Simulation summary

monoclinic BaH(NH2) (space group P21/m) was studied in G₀W₀@r2SCAN, before the exciton, where its calculated band gap by G0W0, before the exciton equals 4.86 eV.
Within r²SCAN, monoclinic Cs5InSn3 (space group P21/m) is found to have a formation energy of -0.3 eV per atom.